{"formula": "amorphous SiO2 surface at a coverage of 4.1 OH per nm²", "case": "C atom (in a molecule with no bond to the surface; bonded to 3 H and O; one of 3 alike) of intact adsorbed Si(nPr)(OMe)3, areal coverage of 0.69 per square nanometer", "xc": "r²SCAN ΔSCF on r²SCAN+rVV10 geometries", "remark": "not checked against measurements; one small patch, and a learned potential made the glass; the surface is metastable, as it has a lower form", "core-level C 1s binding-energy shift (relative to C bonded to 3 H and O in gaseous Si(nPr)(OMe)3, a mean over 3 such atoms) [eV]": -0.03, "initial-state part of the C 1s shift (relative to C bonded to 3 H and O in gaseous Si(nPr)(OMe)3, a mean over 3 such atoms) [eV]": 0.60, "final-state (screening) part of the C 1s shift (relative to C bonded to 3 H and O in gaseous Si(nPr)(OMe)3, a mean over 3 such atoms) [eV]": -0.63}
{"formula": "hydroxylated monoclinic HfO2(001), with 7.6 bridging OH per nm²", "case": "C atom (bonded to 2 O, and to O of the surface) of intact adsorbed CO2, coverage 0.95 per nm²", "xc": "HSE06 ΔSCF on r²SCAN+rVV10 geometries", "remark": "not checked against measurements; a bond of the surface opens", "C 1s CLS relative to C coordinated to 2 O in an isolated CO2 molecule [eV]": -3.37}